Calculated properties

compound & space group & method & remark & enthalpy of formation [eV/atom] \\
\hline
trigonal SnSi$_{3}$Ge$_{4}$ & P3m1 & rMS-RPBEl & doubtful: it includes the strain energy of another functional's geometry & 0.09 \\
PbZn3S3Te & P3m1 & BEEF-vdW & - & -0.58 \\
Ga2SnTe4 & C2/m & r2SCAN meta-GGA & - & -0.24 \\
TiMoGe4 & F222 & DFT (PBEsol) & - & -0.34 \\